DFT results

Q: What does optB88-vdW give for HfSeTe (P3m1) (biaxial ε∥ = +1%, (0001) plane)?
A: The lowest optical phonon at the zone centre (negative if imaginary) is 85.67 cm⁻¹.